First-principles data

NbO4Y (001) surface in P2/c, d_slab = 13.1 Å by PBE0@PBE => electron affinity 2.67 eV
Ag3BiIn2O6 (010) surface in C2/m, d_slab = 5.1 Å by r2SCAN meta-GGA => calculated electronic band gap 1.40 eV